Simulation summary

When HfTi2GeO8 in C2/m is calculated with PBEsol, the polycrystalline shear modulus in the Voigt-Reuss-Hill approximation is 113.3 GPa, the Young's modulus (Voigt–Reuss–Hill average) is 291.4 GPa, the ν<sub>H</sub> is 0.285, the polycrystalline longitudinal elastic wave velocity v<sub>l</sub> is 7.800 km s⁻¹ and the v<sub>t</sub> (polycrystal) is 4.276 km s⁻¹.
When SnZrBr6 in R-3 is calculated with PET-OMAD-S (machine-learned potential), the polycrystalline shear modulus in the Voigt-Reuss-Hill approximation is 10.15 GPa, the Young's modulus (Voigt–Reuss–Hill average) is 25.09 GPa, the C<sub>11</sub> is 28.79 GPa, the C<sub>12</sub> is 5.48 GPa, the C<sub>13</sub> is 11.51 GPa and the C<sub>33</sub> is 28.80 GPa.